formula, symmetry, case, functional, E_form [eV/atom], measured
cubic LiOsO3, Im-3, -, DFT-r2SCAN, -1.5, -
cubic MnF3, Pm-3m, -, DFT-PBE, -2.4, "MnF3 (C2/c): formation enthalpy -1071.1 kJ/mol, or -2.7753 eV/atom (298 K)"
orthorhombic SrZn2Sb2, Pnma, -, DFT-r2SCAN, -0.6, -
tetragonal SrCrTeF, P4/nmm, -, DFT-r2SCAN, -2.1, -
monoclinic Ni3GeP2, Cc, NSP calculation, DFT-r2SCAN, -0.4, -
tetragonal Ti2RuO6, P42/mnm, -, r²SCAN+U, -2.6, -
hexagonal Li2CaC, P6/mmm, -, DFT-r2SCAN, 0.3, -
orthorhombic Ca2MnO3, Pmmn, -, r²SCAN+U, -2.8, -
cubic Cs2LiAl3F12, P4332, -, r²SCAN0, -3.8, -
MnHfO3, Ibca, -, r²SCAN+U, -3.1, -
tetragonal CrNiAs, P4/nmm, -, DFT-PBE, -0.2, -
Sc2CO, I41/amd, -, DFT-r2SCAN, -2.1, -
monoclinic Ca3La2O6, C2/m, -, DFT-r2SCAN, -3.3, -
cubic Ni4N, Pm-3m, -, DFT-PBEsol, 0.0, -
cubic NbRh3Be, Pm-3m, -, DFT-r2SCAN, -0.2, -
tetragonal PtRh2O4, P42/mmc, -, DFT-r2SCAN, -0.7, -
hexagonal Ba5Rh5Sn, P-6m2, -, DFT-r2SCAN, -0.2, -
Li4Cr5O10, R-3m, -, DFT-r2SCAN, -2.4, -
monoclinic NaSi2BO6, C2, -, DFT-r2SCAN, -2.8, -
tetragonal NaTlF4, I41/amd, -, DFT-r2SCAN, -2.4, -
orthorhombic K2Ni3S4, Fddd, -, DFT-PBE, -0.7, -
trigonal UAu2Al2, P-3m1, -, DFT-r2SCAN, -0.4, -
cubic AgHf2IrTe4, Fd-3m, -, DFT-r2SCAN, -0.5, -
monoclinic LiNbI2Br4, C2, -, HSEsol, -1.0, -
trigonal RbBe2F5, P321, -, r²SCAN0, -3.5, -
triclinic CdCr2O5, P-1, -, DFT-PBE, -1.7, -
orthorhombic Ca2Pd2Cd, Immm, -, DFT-r2SCAN, -0.7, -
hexagonal SrHgPb, P63mc, -, DFT-PBE, -0.5, -
monoclinic ErNi2B2, C2/c, NSP calculation, DFT-PBE, -0.6, -
trigonal Li5Ni3Ga4, P-3m1, -, DFT-r2SCAN, -0.3, -
hexagonal LuPt2, P63/mmc, -, DFT-PBE, -1.0, -
rhombohedral AlCrO3, R-3, -, DFT-r2SCAN, -2.9, -